First-principles data

1. Mn₃Fe₂Ni₂ (space group Imm2), at 15 GPa: HISS net magnetic moment μ 2.34 Bohr magnetons per atom
2. MoO₃ (space group Cmcm), +1% uniaxial strain along [010]: r2SCAN+rVV10 strain energy -0.018 meV atom⁻¹, tension-positive uniaxial stress 0.355 GPa
3. La2Au6Al (space group P-3m1): r2SCAN+rVV10+SOC density of states N(E) averaged over approximately EF ± 0.2 eV 0.417 states/eV per atom
4. C₄H₁₂Sb₁₀S₈ (space group P-1), at 2 GPa: r2SCANh (remark: doubtful: differences from other cells or methods may come from unequal k-meshes, smearings or other settings) calculated band gap Eg 1.40 eV
5. Pu (space group Fddd), +3.6% biaxial strain in the (010) plane: DFT-r2SCAN (remark: doubtful) lowest zone-centre optic mode frequency (negative when imaginary) 114.5 cm-1
6. SbCl₅ (space group P2₁/c): evGW@r2SCAN calculated minimum direct band gap 4.886 eV
7. InGa4P3Sb2 (space group Imm2), -0.8% uniaxial strain along [001]: DFT-HSE06 calculated band gap Eg 0.79 eV
8. Li₅CoSeO₂ (space group P4/mmm): MS-PBEl max. atomic spin moment ms 1.835 μB